Formula & System & Theory & Remark & Result \\
\hline
gas-phase reaction BMe2(NHtBu) → BMe2(NH2) + Me2C=CH2 & - & ωB97M-V//PBE0-D3(BJ) & not checked against measurements & reaction Gibbs energy, Δ_rG, at T = 298 K and p = 1 bar 3 kJ mol⁻¹ \\
N vacancy with added H and F near the interface of Si3N4 on Si(001) & 0.1 angstroms inside the silicon from interface 1 & DFT-HSE06 & one site in one model; not checked against measurements & ΔE_b (positive if bound) vs. free H and F atoms, charge +1 in both initial and final states 8.76 eV; ΔE_b (positive if bound) vs. free H and F atoms, charge 0 in both initial and final states 8.45 eV; ΔE_b (positive if bound) vs. free H and F atoms, charge -1 in both initial and final states 7.98 eV; binding energy (positive if bound) relative to a free H atom and a free F atom (Fermi level at the VBM of Si) 8.76 eV; binding energy (positive if bound) relative to a free H atom and a free F atom (Fermi level at mid-gap of Si) 8.55 eV; binding energy (positive if bound) relative to a free H atom and a free F atom (Fermi level at the CBM of Si) 8.12 eV \\
bare wurtzite ZnO(10-10) & W atom (in F4W; bonded to 4 F, and to 2 O of the surface) of the adsorbed product of the step WF5* → WF4* + F* (earlier: WF6 dissociates at its bond to F), coverage 0.75 per nm² & r2SCAN on r2SCAN+rVV10 geometries & the product may have lower forms & Bader atomic charge q(W) in the electronic ground state 3.23 e \\
Ti(CH3CH(CH3)OH)(NH2) adsorbed on N/Ti-terminated TiN(100) & - & r2SCAN+rVV10//rev-vdW-DF2 & the same calculation in rev-vdW-DF2 missed its lab check; some starts fell apart, so it may be short-lived & formation energy referenced to solid Ti and gas-phase CH4, H2O, NH3 and H2 1.41 eV \\